First-principles data

When an Au atom occupying an Al lattice site in Al₃Ni₂ in P3̄m1 (most stable of the symmetry-inequivalent sites) is calculated with DFT (r2SCAN), the QTAIM atomic charge q(Au) is -1.38 e, the atomic magnetic moment of gold is 0 Bohr magnetons, the trace of the relaxation volume tensor is 3.7 Å3, the nearest Au–Ni separation is 2.54 angstrom and the nearest Au–Al separation is 2.63 angstrom.